Simulation summary

Calculations on Ag2SrBaP2 (P-3m1) with r2SCAN+D4+SOC yield a formation energy of -0.88 eV/atom.